* triclinic Cr8AlY7Te8O48 (01-1-2) (space group P-1, no. 2): r²SCAN+U (remark: may be polar) specific surface energy 1.24 J/m2
* monoclinic Hg5Se (11-1) (space group C2/m, no. 12): r²SCAN+rVV10 specific surface energy 0.49 J/m2